* Zr3Zn (Pm-3n), spin-orbit: if heavy: DFT (r2SCAN) logarithmic average phonon frequency ω_log in r2SCAN, including any spin-orbit correction 14.5 meV, clean-limit London penetration depth (r2SCAN, with any spin-orbit correction) 68 nm, intrinsic coherence length ξ0 (r²SCAN, SOC-corrected where applicable) 67 nm, relative width of the superconducting gap distribution on the Fermi surface in r2SCAN, with any spin-orbit coupling correction 55 %, electron–phonon coupling constant times mean square phonon energy (r2SCAN, including any spin–orbit correction) 169 meV²